Computed values

Crystal & Space group & Case & Theory & Peak p-type ZT at 600 K with the lattice thermal conductivity scaled from 300 K \\
\hline
AgCuP4 & P21/c & temperature: 300 & derived from AMSET without the carriers' screening of phonons (r²SCAN's bands fitted to HSE06's, with spin-orbit coupling), and from the phonons' Boltzmann equation (r²SCAN) & 2.21 \\
ordered Cd0.5Zn0.5Sb & Pca21 & - & derived from AMSET without the carriers' screening of phonons (r²SCAN's bands fitted to HSE06's, with spin-orbit coupling), and from the phonons' Boltzmann equation (r²SCAN) & 1.31 \\
SrSn4Te5 & I4 & temperature: 300 & derived from AMSET without the carriers' screening of phonons (r²SCAN's bands fitted to HSE06's, with spin-orbit coupling), and from the phonons' Boltzmann equation (r²SCAN+rVV10) & 1.80 \\
stannite Cu2ZnSiTe4 & I-42m & temperature: 300 & derived from AMSET without the carriers' screening of phonons (r²SCAN's bands fitted to HSE06's, with spin-orbit coupling), and from the phonons' Boltzmann equation (r²SCAN+rVV10) & 0.36 \\
Sn2CuIrRhZr2Li & R3m & temperature: 300 & derived from AMSET without the carriers' screening of phonons (r²SCAN's bands fitted to HSE06's, with spin-orbit coupling), and from the phonons' Boltzmann equation (r²SCAN+rVV10) & 3.00 \\
CeBaAs2 & R-3m & temperature: 300 & derived from AMSET without the carriers' screening of phonons (r²SCAN's bands fitted to HSE06's, with spin-orbit coupling), and from the phonons' Boltzmann equation (r²SCAN+rVV10) & 0.24 \\
In5CuTe8 & I-4m2 & temperature: 300 & derived from AMSET without the carriers' screening of phonons (r²SCAN's bands fitted to HSE06's, with spin-orbit coupling), and from the phonons' Boltzmann equation (r²SCAN+rVV10) & 0.42 \\
ReTeS & F-43m & temperature: 300 & derived from AMSET without the carriers' screening of phonons (r²SCAN's bands fitted to HSE06's, with spin-orbit coupling), and from the phonons' Boltzmann equation (r²SCAN+rVV10) & 0.59 \\